Compound & System & Method & Remark & Result \\
\hline
SiH$_{3}$* on Mo(321) at an acac precoverage of 1.8 nm⁻² & 1.67 nm² cell, acac: acetylacetonate & rev-vdW-DF2 & the layer has a lower arrangement that the search missed & shortest adsorbate-to-substrate Si–Mo bond distance 2.52 angstrom; shortest adsorbate-to-substrate H–Mo bond distance 1.87 angstrom; longest Si–H bond in the adsorbed species 1.72 angstrom \\
SiH$_{2}$Cl adsorbed on the PF$_{3}$-precovered Si-terminated Mo$_{3}$Si(110) surface (3.7 PF$_{3}$/nm²) & lateral cell area: 1.35 nm² & rev-vdW-DF2 & - & shortest adsorbate-to-substrate Si–Mo bond distance 2.48 angstrom; nearest-neighbor distance from adsorbate Si to surface Si 2.58 angstrom; shortest adsorbate-to-substrate H–Mo bond distance 1.77 angstrom; longest Si–H bond in the adsorbed species 1.85 angstrom; silicon–chlorine bond length in the adsorbate 2.12 angstrom \\